With r2SCAN+U, we obtain for WBO3 (P63/m) a free path beyond which half of the heat is carried at 300 K by the Boltzmann equation in r2SCAN+U of 52.0 nm and a share of the heat-carrying phonons' scattering that is by four-phonon collisions at 300 K by the Boltzmann equation in r2SCAN+U of 14.0 %.

Calculations on HfTi2O6 (hafnium titanium oxide) (P42/mnm) with DFT-r2SCAN yield a volume of 11.1 Å³ per atom.